Computed values

PBEsol run on rock salt-type Al₀.₇₅Sc₀.₂₅N:Zn,Zr (4.17% Zn, 4.17% Zr, relative to all cations), zero external stress, random alloy modelled by one Al₃₂Sc₁₂Zr₂Zn₂N₄₈ SQS (remark: not checked against measurements) finished: lattice constant a = 4.211 Å
r2SCAN+rVV10 run on zinc blende ZnO with Na on 16.7% of the cation sites and B on 16.7% of the cation sites, stress-free, one quasi-random Zn32Na8B8O48 cell (remark: not checked against measurements) finished: lattice constant a = 4.474 Å
r2SCAN+rVV10 run on Sr+Ge co-substituted AlN in the zinc blende structure (cation site fractions: Sr 25%, Ge 25%), zero external stress, random alloy modelled by one Al₂₄Sr₁₂Ge₁₂N₄₈ SQS (remark: not checked against measurements) finished: lattice constant a = 4.670 Å
PBEsol run on polar orthorhombic (Pca21) Hf0.5Zr0.5O2 with Eu on 12.5% of the cation sites and compensating vacancies on 3.12% of the O sites, stress-free, one quasi-random Hf14Zr14Eu4O62 cell (remark: not checked against measurements) finished: lattice constant a = 5.261 Å, lattice constant b = 5.083 Å, lattice constant c = 5.132 Å
PBEsol run on HfO₂ (polar orthorhombic, No. 29) doped with Ba and Ta on 6.25% and 12.5% of the cation sites respectively, zero external stress, random alloy modelled by one Hf₂₆Ta₄Ba₂O₆₄ SQS (remark: not checked against measurements) finished: lattice constant a = 5.265 Å, lattice constant b = 5.062 Å, lattice constant c = 5.068 Å
PBEsol run on wurtzite ZnO with Cd on 8.33% of the cation sites, (0001) film at +3% biaxial strain, one quasi-random Zn44Cd4O48 cell (remark: not checked against measurements) finished: lattice constant a = 3.357 Å, lattice constant c = 5.074 Å
LDA run on layered hexagonal (held flat) AlN with Li on 8.33% of the cation sites and V on 8.33% of the cation sites, stress-free, one quasi-random Al40Li4V4N48 cell (remark: not checked against measurements) finished: lattice constant a = 3.281 Å, lattice constant c = 4.126 Å
LDA run on Al-doped anatase TiO₂ with 2 Al substituting for Ti and 1 oxygen vacancy per 32 formula units, stress-free C2/m cell, most stable atomic arrangement found, axes from the ideal anatase unit cell (a ≤ b) (remark: not checked against measurements) finished: lattice constant a = 3.719 Å, lattice constant b = 3.764 Å, lattice constant c = 9.491 Å, volume per formula unit = 33.22 Å³, largest deviation of a cell angle from 90° = 0.3 degrees
r2SCAN run on layered hexagonal ZnO co-doped with 16.7 cat% Li and 16.7 cat% Sc, held flat, zero external stress, random alloy modelled by one Zn₃₂Li₈Sc₈O₄₈ SQS (remark: not checked against measurements) finished: lattice constant a = 3.463 Å, lattice constant c = 4.408 Å
PBEsol run on layered hexagonal GaN co-doped with 4.17 cat% Be and 4.17 cat% Sn, held flat, zero external stress, random alloy modelled by one Ga₄₄Be₂Sn₂N₄₈ SQS (remark: not checked against measurements) finished: lattice constant a = 3.297 Å, lattice constant c = 4.774 Å
r2SCAN+rVV10 run on BaTiO₃ (perovskite, 8 f.u. cell, 4 Ca in place of Ba, 4 Hf in place of Ti), one SQS supercell relaxed to zero stress, P1 symmetry, pseudocubic a ≤ b ≤ c (remark: not checked against measurements) finished: lattice constant a = 3.979 Å, lattice constant b = 4.000 Å, lattice constant c = 4.055 Å, volume per formula unit = 64.54 Å³
r2SCAN run on polar orthorhombic HfO₂ (space group 29) with cation-site Ba at 6.25% and compensating O vacancies on 3.12% of the O sublattice, (111) film, εxx = εyy = -2%, single SQS cell (Hf₃₀Ba₂O₆₂) (remark: not checked against measurements) finished: lattice constant a = 5.257 Å, lattice constant b = 4.994 Å, lattice constant c = 5.090 Å